Computed values

Formula & Space group & Case & Method & Remark & Result \\
\hline
amorphous InGaZnO4 of low density (4.75 g/cm³) & - & O atom (bonded to 2 In and 2 Zn; 2.65 Å from the defect) at an O vacancy holding two H (charge +2; as one H on metal and a hydroxyl; the missing O was bonded to 2 In, 1 Ga and 1 Zn; nearest metals Zn at 2.0 Å, Ga at 2.1 Å, In at 2.6 Å, In at 2.7 Å and Ga at 3.3 Å) & HSE06 on r2SCAN geometries & such values missed their lab check; a learned potential made the glass & quadrupole coupling C_Q of ¹⁷O -2.97 MHz \\
H$_2$_ad → 2 H_ad on Ir(111) with a preadsorbed F layer of 13.6 atoms nm⁻² & - & 1.03 nm² cell & rev-vdW-DF2 & this method missed its lab check on clean surfaces' barriers; it binds differently on the clean surface; the clean surface's value is doubtful & energy of the transition state less that on the clean surface, both relative to the gas -0.58 eV \\
Si$_{0.5}$Ge$_{0.5}$(100)-(2×1):H (one H per dimer atom) & - & etch step (*Ge)(*GeH)(*Si)Si(OH) + H2O(g) → (*Ge)(*GeH)Si(OH)2 + *SiH (H2O breaking the Si-Si back bond), at the Si that starts bonded to O at 1.66, Si at 2.36, Ge at 2.40 and Ge at 2.47 Å, whose 2.36 Å bond breaks, 1.22 nm² cell & transition-state theory on RPBE//r2SCAN+rVV10 & r2SCAN+rVV10 missed its lab check on barriers; one random arrangement of the alloy & log10 of the rate of crossing the barrier in s⁻¹ (from the gas at 1 Torr, per free site, 25 °C) -24.0; log10 of the rate of crossing the barrier in s⁻¹ (from the gas at 1 Torr, per free site, 250 °C) -12.9; log10 of the rate of crossing the barrier in s⁻¹ (from the gas at 1 Torr, per free site, 600 °C) -6.8 \\
wurtzite GaN doped with 33.3% In on the cation sites & - & (0001) film at +2% biaxial strain, one quasi-random Ga32In16N48 cell & DFT (LDA) & not checked against measurements & static permittivity perpendicular to c (at fixed strain) 11.72; static permittivity along c (at fixed strain) 12.60 \\
amorphous organosilicate dielectric (SiCOH) averaging 0.67 methyl groups per silicon atom (simulated as Si$_{27}$C$_{18}$O$_{45}$H$_{54}$) & - & reaction Si-O + H2S → Si-SH + H-O of one molecule with one Si-O bond, at one 1.62 Å bond picked as typical, with the attacked Si bonded to 4 O, and the leaving O to 2 Si at an angle of 139° to the bond & r2SCAN+rVV10 & the glass is a bond-switching model & zero-point correction to the energy of the molecule beside the bond before it reacts (relative to the free gas and the empty glass) 0.05 eV; zero-point correction to the reaction energy (from the free gas and the empty glass) 0.13 eV \\
gaseous B(OEt) & - & name: ethoxoboron & ωB97M-V//ωB97X-D3(BJ) & not checked against measurements & vertical ionization energy 9.15 eV; adiabatic ionization energy 8.83 eV; adiabatic electron affinity (the anion is in loosely held pieces) 0.79 eV; anion vertical detachment energy (the anion is in loosely held pieces) 2.88 eV \\
SiMe3F adsorbed on Ru(0001), with a quarter layer of O in hcp hollows (2×2) & - & coverage 0.99 per nm², intact & vdW-DF2 & - & shortest bond from adsorbate F to surface Ru 2.41 Å \\
dissociation of adsorbed Al(CH$_3$CH(CH$_2$)CH$_3$)I into adsorbed AlI and CH$_3$CH(CH$_2$)CH$_3$ on Al-terminated Al$_3$Ti(110) & - & - & harmonic transition-state theory on r2SCAN+rVV10//rev-vdW-DF2 & the same calculation in rev-vdW-DF2 missed its lab check on barriers & log10 of the forward rate constant in s⁻¹ (200 °C) 6.9; log10 of the forward rate constant in s⁻¹ (300 °C) 7.8; log10 of the forward rate constant in s⁻¹ (400 °C) 8.5; log10 of the backward rate constant in s⁻¹ (300 °C, per site at unit coverages) 12.4 \\
clean W(110) & - & surface W atom (bonded to H and 10 W; level with the adsorbate-free surface's top heavy atom; one of 2 alike) beside reacted SiHMe3 (split into C3H9Si (on W) and H (on W)), coverage 0.88 per nm² & r2SCAN ΔSCF on r2SCAN+rVV10 geometries & its lab check passed, but had no case like this; other products may be lower & core-level W 4f7/2 binding energy (from the Fermi level, calibrated to one measured line) 31.20 eV; core-level W 4f7/2 binding-energy shift (relative to the substrate's own line) -0.19 eV; initial-state part of the W 4f7/2 shift (relative to the substrate's own line) -0.02 eV; final-state (screening) part of the W 4f7/2 shift (relative to the substrate's own line) -0.17 eV \\
amorphous Al$_2$O$_3$ with 7.2 OH per 100 Å² of surface & - & reaction O-H* + MoO2Cl2 → O-MoO2Cl* + HCl at a full inhibitor layer of bis(dimethylamino)dimethylsilane (bound by SiMe2(NMe2)2 + H* → SiC4H12N* + C2H7N; 1.8 per nm²), less one molecule per cell,, 1.11 nm² cell & optB88-vdW//r2SCAN+rVV10 & not checked against measurements; one patch of a glass that a learned potential made; the slab has a lower form & transition-state energy (relative to the separated reactants) -0.74 eV; activation barrier (from the adsorbed state) 0.65 eV; reaction energy (from the separated reactants to the adsorbed products) -1.32 eV; reaction energy (from the separated reactants to the separated products) -0.80 eV \\
antipolar orthorhombic (Pbca) HfO2 with Ba on 3.12% of the cation sites and compensating vacancies on 1.56% of the O sites & - & clamped to the polar phase's (111) plane at 0% biaxial strain, in its own lowest orientation, one quasi-random Hf31BaO63 cell & r2SCAN+rVV10 & - & mean Bader charge of Ba 1.54 e; mean Bader charge of Hf 2.73 e; mean Bader charge of O -1.37 e \\
vacuum-separated Hf$_{0.5}$Zr$_{0.5}$O$_2$ (011) slab containing 8 cation planes and constructed from the non-centrosymmetric orthorhombic structure (space group Pca2_1) & - & polar axis c, Hf and Zr in alternate planes, with 2 × (O replaced by 2 F) on each face per 37 Å² cell & r2SCAN on r2SCAN+rVV10 geometries & not checked against measurements; includes the effect of the field from its faces' net charge & excess energy per surface area (mean of both faces, relative to the crystal and free HF and H2O at 0 K) -0.323 J/m²; energy relative to the bulk monoclinic (P21/c) phase and free HF and H2O at 0 K -39.9 meV per cation \\
C & Fd-3m & N on C's site next to Si on C's site, in its lowest form at each charge & hybrid DFT (HSE06) & - & lowest principal value of the elastic dipole (positive if it expands the crystal) (charge -1, Fermi level at the valence band top) 7.4 eV; middle principal value of the elastic dipole (positive if it expands the crystal) (charge -1, Fermi level at the valence band top) 25.5 eV; highest principal value of the elastic dipole (positive if it expands the crystal) (charge -1, Fermi level at the valence band top) 58.2 eV \\
transfer of one chlorine atom from adsorbed Al(acac)Cl$_2$ to the Al/Ni-terminated NiAl(110) surface to form adsorbed Al(acac)Cl & - & acac: acetylacetonate & RPBE//rev-vdW-DF2 & the reactant is unbound in this method, so this means little; the top lies below the separated reactants or products & activation barrier from the adsorbed reactant -0.01 eV \\
AsGaIn≡As• near Al$_2$O$_3$ on As-terminated In$_{0.5}$Ga$_{0.5}$As(001) & - & 1.4 Å into the In0.5Ga0.5As from interface 2, the lower As-terminated (001) face of In0.5Ga0.5As against Al2O3, total charge 0, reaction: As• + H2 → As-H + H & HISS & one path at one site in one model; the dangling bond's spin starts on another atom; the released atom ends up bonded, not free; not checked against measurements & energy of the initial state relative to the neutral dangling bond alone and H2 in the gas -0.13 eV; reaction energy from separated reactants to separated products 1.47 eV \\
molybdenum & Im$\bar{3}$m, cubic & Ag substituting for Mo at the unstable stacking fault for 1/2[1$\bar{1}$1] slip on (110) & DFT (r2SCAN) & not checked against measurements & segregation energy (on the site nearest the fault plane, negative if bound) -0.884 eV; change in the fault energy per 1% of sites (estimated for a dilute random solution) -42.7 mJ/m² \\
3C-SiC & F-43m & Cd on Si's site, charge +1, 3 unpaired electrons, no free-carrier scattering, 1e20 defects/cm³ & PBEsol (partly with r2SCAN force constants) + T-matrix and Boltzmann transport & the same calculation in r2SCAN missed its lab check on dopants that give free carriers; the defect's scattering is probably a little low; leaves out scattering by the defect's spin or reorientation; may not be converged in the phonon mesh; from a small supercell, whose images affect the defect strongly; sensitive to a small gap between the defect's levels & lattice thermal conductivity at 300 K (with only the defect's force-constant change) 249 W/(m K) \\
the reaction RhCp(CO)2* → Rh(cyclo[CCHCHCHCH])(CO)2* + H* on Rh(111) precovered with 1.3 (Cp) per nm² & - & 1.57 nm² cell & harmonic transition-state theory on optB88-vdW//rev-vdW-DF2 & the same calculation in rev-vdW-DF2 missed its lab check on clean surfaces' barriers; it may split as it lands; the barrier may be too high, as the path starts above the reactants' lowest state; may be too fast, as any rise to the separated fragments isn't counted & log10 of the forward rate constant in s⁻¹ (200 °C) 5.6; log10 of the forward rate constant in s⁻¹ (300 °C) 6.8; log10 of the forward rate constant in s⁻¹ (400 °C) 7.7 \\
amorphous In-Ga-Zn oxide (In:Ga:Zn = 10:1:1) & - & O atom (bonded to 4 In; 3.82 Å from the defect) at an O vacancy holding one H (charge +1; as H on metal; the missing O was bonded to 3 In; nearest metals In at 1.9 Å, In at 2.2 Å, In at 2.8 Å, In at 3.3 Å and In at 3.6 Å) & HSE06 on r2SCAN geometries & such values missed their lab check; a learned potential made the glass & quadrupole coupling C_Q of ¹⁷O 5.10 MHz \\
polar orthorhombic (Pca21) ZrO2 with Ce on 3.12% of the cation sites & - & stress-free, one quasi-random Zr31CeO64 cell, single domain, axis 1 the long one and 3 along the polarization as counted from fluorite & DFT-PBEsol & not checked against measurements & elastic constant C44 81 GPa; elastic constant C55 82 GPa; elastic constant C66 117 GPa \\
(101)-oriented α-cristobalite SiO$_2$ with a single-silanol surface concentration of 4.9 × 10¹⁴ cm⁻² & - & C atom (in C8H21HfO4; bonded to 3 H and C; C-C 1.52 Å; one of 2 alike) of reacted Hf(OEt)4 (turned into C8H21HfO4 (with H from the slab, on O)), coverage 0.61 per nm² & r2SCAN on r2SCAN+rVV10 geometries & other products may be lower & Bader charge of C (ground state) 0.02 e; Bader charge of C (with the core hole, counting its charge) -1.10 e; adsorbate's gain of Bader electrons with the core hole (which overstates the charge transfer) 0.04; range of the initial-state C 1s shifts over the like atoms (highest less lowest) 0.10 eV \\
the reaction Cu(acac)2* → Cu(acac)* + acac* on Al-terminated θ-CuAl2(001) precovered with 3.8 CH3 per nm² & - & 1.83 nm² cell, acac: acetylacetonate & r2SCAN+rVV10//rev-vdW-DF2 & the same calculation in rev-vdW-DF2 missed its lab check on clean surfaces' barriers; the barrier may be far too high, as the path may not begin at the reactant's lowest pose; the surface itself rearranges; the layer rearranges into a higher form than its reference, and a lower one may exist; the search may have missed a lower arrangement of the layer; an earlier saddle may be higher; the clean surface's value is doubtful; it binds differently on the clean surface & energy of the transition state less that on the clean surface, both relative to the gas 0.01 eV \\
gold–thallium neutral-atom pair in isolation & - & lowest electronic state found & scalar-relativistic r2SCAN & - & energy of the next electron configuration found above the lowest (0.5 Å apart) 0.80 eV; energy of the next electron configuration found above the lowest (0.6 Å apart) 0.05 eV; energy of the next electron configuration found above the lowest (0.7 Å apart) 0.93 eV; energy of the next electron configuration found above the lowest (0.8 Å apart) 0.96 eV; energy of the next electron configuration found above the lowest (1.4 Å apart) 0.07 eV; energy of the next electron configuration found above the lowest (1.5 Å apart) 0.39 eV \\
third intermediate in the aqueous cleavage of the Si-N bond of Si(NH2)2F-NHSiH3 (a cluster model of silicon nitride) by H2F3⁻ & - & 3 further explicit waters, etchant at 1 mol/L, associative path; at this point: adduct & B3LYP-D4/C-PCM & - & Si-N distance (bond to the leaving group) 1.805 Å; Si-O distance (new bond) 1.864 Å; angle between the new bond and the bond to the leaving group 94 degrees \\